Simulation summary

Within transition-state theory on rev-vdW-DF2//r²SCAN+rVV10, the reaction Hf(NMe2)4 → C8H23HfN4* + H* (by C-H scission; Hf(NMe2)4 = tetrakis(dimethylamido)hafnium) at a full inhibitor layer of 1-hexyne (bound by BuCCH → C6H9* + ½ H2; 5.4 per nm²), less one molecule per cell, on pristine W(110) (surface cell area 1.48 nm², p = 10 Pa) (remark: not checked against measurements; with estimated vibrations) is found to have a Arrhenius activation energy of the reaction from the adsorbed state (250 °C) of 1.64 eV, a log10 of the rate constant of the reaction from the adsorbed state in s⁻¹ (250 °C) of -7.2 and a log10 of the reaction probability per collision (250 °C) of -22.9.
Within transition-state theory on rev-vdW-DF2//r²SCAN+rVV10, the reaction Si3H8 → SiH(SiH3)2* + H* (opening one of the surface's Si-O bonds) on dried amorphous SiO₂ surface exposing strained Si sites (free OH density 1.4 nm⁻²) (surface cell area 1.45 nm², p = 10 Pa) (remark: this method missed its lab check on sticking probabilities; one patch of a glass that a learned potential made; the slab has a lower form) is found to have a Arrhenius activation energy of the reaction from the adsorbed state (250 °C) of 0.47 eV, a log10 of the rate constant of the reaction from the adsorbed state in s⁻¹ (250 °C) of 7.1, a log10 of the reverse rate constant in s⁻¹ (250 °C) of -2.3 and a log10 of the forward rate per site in s⁻¹, ignoring the reverse reaction (250 °C) of -1.7.